Calculated properties

* lanthanum and fluorine co-doped monoclinic HfO2 (P21/c) with cation-site and anion-site dopant fractions of 6.25% and 3.12% respectively, fully relaxed, single Hf30La2O62F2 SQS: r2SCAN (remark: not checked against measurements) mean optical permittivity 4.47
* AlMe3 adsorbed on bare wurtzite ZnO(10-10), coverage 0.75 × 10¹⁴ cm⁻², molecular state: r2SCAN+rVV10 (remark: at best metastable, as a reacted form is lower in r2SCAN+rVV10) deformation energy of the surface 0.68 eV, deformation energy of the adsorbate 1.40 eV, interaction energy of the deformed adsorbate and surface -4.57 eV, nonlocal dispersion term of the adsorption energy -0.38 eV